formula	space group	case	functional	Seebeck coefficient S at T = 600 K and doping concentration 1e+18 cm⁻³ [μV/K]	Seebeck coefficient S at T = 600 K and doping concentration 1e+19 cm⁻³ [μV/K]	Seebeck coefficient S at T = 600 K and doping concentration 1e+20 cm⁻³ [μV/K]	Seebeck coefficient S at T = 600 K and doping concentration 1e+21 cm⁻³ [μV/K]
Ga1 O3 Y1	#15	holes	HSE06 + spin-orbit coupling	709	511	314	128